Calculated properties

Calculations on CSi [F-43m] (shear plane (001), shear direction [100], remaining stresses zero) with r2SCAN yield a normal strain εn across the shear plane at γ = 1.4% of 0.0 %, a normal strain εn across the shear plane at γ = 3.5% of 0.1 %, a normal strain εn across the shear plane at γ = 7% of 0.5 %, a normal strain εn across the shear plane at γ = 10.5% of 1.2 %, a normal strain εn across the shear plane at γ = 14% of 2.0 % and a normal strain εn across the shear plane at γ = 17.5% of 3.1 %.
With BEEF-vdW on rescaled rev-vdW-DF2 geometries, we obtain for interstitial F in the Mo(111) subsurface (weakest-bound F at 5.8 atoms/nm² (3/cell), most stable subsurface site at depth ≤ 2.15 Å, others still adsorbed) (remark: the same calculation in rev-vdW-DF2 missed its lab check on pure metals; reference state: metastable, as a structure with another adatom moved lies lower) an energy relative to the adsorbed state F* of 5.49 eV.
Calculations on the gas-phase ligand exchange Hf(CH3)3F + Al(CH3)3 → Hf(CH3)4 + Al(CH3)2F with collision-limit rate theory on PBE0-D3(BJ)//ωB97X-D3(BJ) (remark: not checked against measurements; no saddle was found, and the real rate may be far lower) yield an upper bound on log10(k∞/cm³ molecule⁻¹ s⁻¹) at 100 °C of -15.3, an upper bound on log10(k∞/cm³ molecule⁻¹ s⁻¹) at 200 °C of -14.1, an upper bound on log10(k∞/cm³ molecule⁻¹ s⁻¹) at 300 °C of -13.2 and an upper bound on log10(k∞/cm³ molecule⁻¹ s⁻¹) at 400 °C of -12.6.
With HSE06, we obtain for the point defect O_As in AsGa (net spin moment: 1 μB for charge 0, 0 μB for charge -1) (remark: one charge is never the lowest (negative U); from an extrapolated curve; such values missed their lab check) a reorganization energy in charge state 0, from the optimized geometry of charge state -1 of 0.90 eV.
Calculations on the 11 O atoms (those within 4 Å of the defect) at an O vacancy (charge 0; the missing O was bonded to 1 In and 3 Zn; nearest metals Zn at 1.8 Å, Zn at 1.9 Å, In at 2.2 Å, Zn at 2.8 Å and Zn at 3.4 Å) in amorphous In-Zn-O with In:Zn = 1:3 with r2SCAN (remark: not checked against measurements; a learned potential made the glass) yield a mean initial-state O 1s core-level shift (CLS) in binding energy vs. the same atoms without the defect of 0.05 eV.
Calculations on wurtzite AlN with As on 2.08% of the anion sites (stress-free, Al48N47As cell) with r2SCAN (remark: the same calculation in r2SCAN+rVV10 missed its lab check) yield an in-plane optical dielectric constant (perpendicular to c) of 4.30 and an εzz^∞ (z ∥ c) of 4.51.
Calculations on a bilayer of GaSe-type GaInS2 (S-Ga-In-S from the bottom) on SnSe2 midway between AbC AbbA and AbC BccB stacking (stacking listed bottom to top, anions in uppercase, layers strained to a common in-plane lattice constant) with optB86b-vdW (remark: not checked against measurements) yield an electrostatic potential offset between vacuum plateaus (top minus bottom) of -253.3 mV.
Calculations on the band of the Si-C stretch of CH3 bonded to Mg and Si (mixed with the symmetric Si-C stretch of CH3 bonded to Si; one mode per cell) at the reacting site after the step SiMe3(NMe2) → SiMe3* + NMe2* on bare MgO(100) (in-plane cell area of 1.4 nm²) with r2SCAN+rVV10 (remark: such values missed their lab check in r2SCAN+rVV10; the product may have lower forms) yield a vibrational frequency in the harmonic approximation of 607 cm-1 and a harmonic wavenumber after deuteration (H → D) of 551 cm-1.
Calculations on Re on Al's site in YAG (Y3Al5O12) [Ia-3d] (on the 16a site with 6 O neighbours at a mean 1.92 Å) with HSE06 yield a lowest value of q among the stable charge states of -2 e.
With LC-ωPBE-D3(BJ)/SMD//B3LYP-D4, we obtain for the Si–N bond-breaking reaction of Si(OH)3-NHSi(OH)3 (a cluster representing silicon nitride) with HF and H3PO4 in water (3 more waters included explicitly, 1 mol dm⁻³ etchant with its components already associated, proceeds associatively) (remark: this method missed its lab check; in ωB97M-V/SMD it lies below a neighboring minimum, so is no barrier from that side) a free energy of activation from the separated reactants to the first transition state at 25 °C (Si–F bond formation with 2 hydrogen transfers) of 28.5 kJ mol⁻¹.
Calculations on gaseous WCl4(OiPr)2⁻ (doublet, anion of: tetrachlorodiisopropoxotungsten) with ωB97X-D3(BJ) yield a Hirshfeld partial charge on tungsten of 0.55 e, a least positive chlorine partial atomic charge (Hirshfeld) of -0.30 e, a maximum Cl partial atomic charge (Hirshfeld) of -0.29 e, a Hirshfeld charge on each isopropoxo ligand of -0.18 e, a Hirshfeld spin density on W of 0.79 and a lowest Hirshfeld spin population on a single Cl atom of 0.05.
Calculations on the reaction Sc* + F* + Hacnac(g) → Sc(acnac)* + HF(g) (acnac = 4-iminopent-2-en-2-olate) at a top Sc atom (originally bonded to 5 F) on ScF3(100) (5-fold-coordinated site) (surface area of 1.62 nm² per cell) with r2SCAN+rVV10 (remark: not checked against measurements; includes a rearrangement of the surface) yield a ligand uptake energy (negative = exothermic) of -0.48 eV.
With LAK on r2SCAN geometries, we obtain for an O atom (bonded to 1 Ga and 3 Zn; 2.65 Å from the defect) at an O vacancy with one H 2.7 Å away (charge -1; as H on metal; the missing O was bonded to 2 In and 2 Zn; the metals nearest to the vacant site are In at 1.7 Å, Zn at 1.9 Å, In at 2.0 Å, Zn at 2.7 Å and Ga at 3.6 Å) in amorphous In-Ga-Zn oxide (In:Ga:Zn = 5:1:6) (remark: such values missed their lab check; a learned potential made the glass; it may ionize in a larger cell; metals trap two of the electrons, and in HSE06 such forms are almost never as stable as charge +1) a nuclear quadrupole coupling constant C_Q of ¹⁷O of -2.56 MHz.
Calculations on polar Pca2₁ HfO2 with cation-site fractions of 6.25% Ba and 6.25% Mo (stress-free, single Hf28Ba2Mo2O64 special quasirandom structure, collective polarization reversal through the nonpolar tetragonal intermediate) with HSE06 on r2SCAN+rVV10 geometries (remark: not checked against measurements; the tetragonal structure is distorted) yield a polarization switching barrier of 3.4 meV per formula unit.
With r2SCAN, we obtain for a Ga atom (bonded to 5 O; 3.96 Å from the defect) at an O vacancy with one H 2.8 Å away (charge -1; as H on metal; the missing O was bonded to 3 In; the metals nearest to the vacant site are In at 1.9 Å, In at 2.0 Å, In at 2.5 Å, In at 3.1 Å and In at 3.2 Å) in amorphous phase of In-Ga-Zn-O with 4:2:3 cation stoichiometry (remark: such values missed their lab check; a learned potential made the glass; metals trap two of the electrons, and in HSE06 such forms are almost never as stable as charge +1) a nuclear quadrupole coupling constant C_Q of ⁷¹Ga of -20.5 MHz and an electric field gradient asymmetry parameter of 0.81.
With LAK on r2SCAN geometries, we obtain for an In atom (bonded to 5 O at 2.08 to 2.21 Å) in amorphous phase of In-Ga-Zn-O with 5:1:3 cation stoichiometry (non-defective cell, melt-quench realization 6) (remark: such values missed their lab check, which had only other elements; a learned potential made the glass) a quadrupole coupling constant C_Q of ¹¹⁵In of 287 MHz.
With binary-encounter-Bethe (BEB) theory on Hartree-Fock orbitals with an ωB97M-V threshold, we obtain for gaseous InH2(NiPr2) (name: (diisopropylamido)dihydridoindium) (remark: this method missed its lab check) a maximum total electron ionization cross section σ_max of 23.0 Å².
Calculations on AlP (F-43m) at a substitutional Te doping level of 3.8×10²⁰ cm⁻³ (P-site dopant fraction x = 1.56%) (periodic neutral impurities, r2SCAN lattice of the undoped host, spin-orbit coupling neglected) with r2SCAN (remark: the same calculation in HSE06 missed its lab check) yield a calculated carrier-induced bandgap shift at matched electron density (undoped host, uniform neutralising background) of -0.005 eV, an optical mass of the pristine host at the same free-electron density with compensating jellium of 0.386 m₀ and a Drude plasma frequency of the pristine host with the same electron concentration and a uniform compensating background of 1.16 eV.
With transition-state theory on PBEsol, we obtain for an isolated Co adatom on 2 ML of pseudomorphic Co on Rh(111) (remark: not checked against measurements; it's partly embedded in the top layer; the added element's arrangement is assumed) a per-path rate constant for hopping in the lowest-barrier direction at 25 °C of 1.2e+07 s⁻¹, a per-path rate constant for hopping in the lowest-barrier direction at 100 °C of 1.8e+08 s⁻¹, a per-path rate constant for hopping in the lowest-barrier direction at 250 °C of 3.6e+09 s⁻¹ and a per-path rate constant for hopping in the lowest-barrier direction at 400 °C of 2e+10 s⁻¹.
With r2SCAN, we obtain for an H atom (of a hydroxyl; nearest O at 0.975 and 2.13 Å; its O has Zn at 1.99 Å (which has 4 O), Zn at 2.14 Å (5 O), In at 2.39 Å (6 O)) at interstitial H (charge -1; as a hydroxyl; nearest metals Zn at 2.4 Å, In at 2.5 Å, Zn at 2.6 Å, In at 2.7 Å and Zn at 2.7 Å) in amorphous In-Zn-O with In:Zn = 1:2 (remark: such values missed their lab check, which had only other elements; a learned potential made the glass; it may ionize in a larger cell; metals trap two of the electrons, and in HSE06 such forms are almost never as stable as charge +1) a ²H quadrupole coupling constant C_Q of 0.269 MHz and an electric field gradient asymmetry parameter of 0.04.
Calculations on the etch step Cl(g) → Cl (on the site's own Si), with the surface's Si-Si parted (the first reaction of Cl• near the Si-Si dimer bond of (*Si)2(*SiF)SiF) on Si(100)-(2×1), with one F on each dimer atom (1.18 nm² cell) with r2SCAN+rVV10 (remark: this method missed its lab check on barriers; another bond may react more easily; no saddle was found; semilocal DFT tends to lower or remove radicals' barriers; the path was followed in a higher electronic state) yield an ETS − EIS of 0.00 eV.
With r2SCAN, we obtain for GaP (F-43m) at 6.25% C occupancy of the P site (1.5×10²¹ C atoms per cm³) (periodic neutral impurities, r2SCAN lattice of the undoped host, spin-orbit coupling neglected) (remark: the same calculation in HSE06 missed its lab check) a calculated bandgap shift upon doping, measured between the host-like band edges of 0.008 eV.
Calculations on Cl_i migration in B2Ti [P6/mmm] (highest saddle point for diffusion in the (001) plane, Cl coordinated by 4 B and 2 Ti) with r2SCAN yield a shortest Cl-B interatomic distance of 1.84 Å, a shortest Cl-Ti interatomic distance of 2.05 Å, a d(Cl–nearest ideal B site) of 1.50 Å and a Cl jump distance of 1.75 Å.
Calculations on the etch step (*Ge)GeCl3 + HF(g) + H2O(g) → *GeH + GeCl3F(g) + H2O(g) (HF breaking the last Ge-Ge back bond, with H2O as the proton's relay) on Ge(111):H (1 H per top Ge) (simulation cell of 1.25 nm²) with HSE06-D3(BJ)//r2SCAN+rVV10 with a ωB97M-V cluster correction (remark: not checked against measurements) yield an E_coads (both molecules before reaction, negative when bound) of -0.72 eV, a relative energy of the separated products (separated reactants = 0) of 0.62 eV, an energy of the adsorbed products relative to the separated reactants of 0.05 eV and an energy change on desorption of both gaseous product molecules of 0.56 eV.
Calculations on the Si_Zr-Mg_Zr associate in monoclinic O2Zr (charge -1, spin 1/2, about C1 symmetry, nucleus: O with 3 Zr at 2.09 to 2.17 Å, 2.71 Å from the atom with the most spin) with r2SCAN on HSE06 geometries (remark: this charge is never the stable one) yield a nuclear quadrupole coupling constant of ¹⁷O of 1.08 MHz and a Voronoi atomic spin population ρ of 0.046 electrons.
Calculations on an ordered monolayer of the thiol C11H22S (R-SH → RS* + ½ H2, R = undec-10-enyl) on clean TiN(100) surface (surface density 3.74 molecules per nm², 1 in each cell) with optB88-vdW on rev-vdW-DF2 geometries (remark: not checked against measurements; noisy by about 0.05 eV) yield a bare-surface work function Φ0 of 3.20 eV.
With PBEsol on r2SCAN geometries, we obtain for the point defect Rh_Nb in NbSi2 [P6_222] (remark: not checked against measurements) a solution energy of Rh relative to bulk Rh and bulk Nb of 0.93 eV.
With r2SCAN on HSE06 geometries, we obtain for the V_Hf-W_Hf associate in monoclinic HfO2 [P2_1/c] (charge -1, spin 1/2, about C1 symmetry, nucleus: O with 2 Hf at 2.11 to 2.22 Å, with the most spin) (remark: this charge is never the stable one) a nuclear quadrupole coupling constant of ¹⁷O of -14.5 MHz and a Voronoi atomic spin population ρ of 0.852 electrons.
With PBEsol (partly with r2SCAN force constants) + T-matrix and Boltzmann transport, we obtain for Ba on In's site in ZnInGaO4 [R3m] (ordered model, charge -1, no free-carrier scattering, 1e20 defects/cm³) (remark: the same calculation in r2SCAN missed its lab check on dopants that give free carriers; the defect's scattering is probably a little low; the real, disordered material conducts heat much less well) a lattice thermal conductivity perpendicular to the c axis at 300 K of 20.3 W/(m·K) and a κL ∥ c at 300 K of 14.0 W/(m·K).
Calculations on the reaction Mo(C6H6)2(g) + 4 SiH3Cl(g) → MoSi2(s) + C6H6(g) + 2 SiCl2(g) + 3 C2H2(g) + 6 H2(g) with CCSD(T) with measured sublimation enthalpies and rev-vdW-DF2's formation energy of the solid yield a reaction enthalpy ΔH at T = 298 K of 5.57 eV.
With r2SCAN+rVV10, we obtain for a single W adatom on two layers of pseudomorphic Rh on Ru(0001) (remark: this method missed its lab check on metal adatoms; the slab's magnetism may be an artefact; the added element's arrangement is assumed) an E_ads (vs. isolated atom, negative = bound) of -6.800 eV.
With PBEsol, we obtain for magnesium and hafnium co-doped AlN, hexagonal BN-like polymorph with planarity enforced, 8.33% and 8.33% of cation sites respectively (epitaxially strained to the (0001) plane of the wurtzite phase at -3% biaxial strain, single Al40Mg4Hf4N48 SQS) (remark: the same calculation in HSE06 missed its lab check) a calculated band gap (counting any defect levels) of 2.0 eV.